DFT results

| Crystal | Space group | Functional | Formation enthalpy [eV atom⁻¹] |
|---|---|---|---|
| MgIn₂S₄ | R-3m | r2SCAN+rVV10 | -1.0 |